BaCaSn (space group No. 62) by CAM-B3LYP+SOC → calculated bandgap energy 2.85 eV
TiNi<sub>5</sub>Sb (space group No. 123) by DFT-LDA → N(E) within ~0.2 eV of E<sub>F</sub> 0.620 states/eV per atom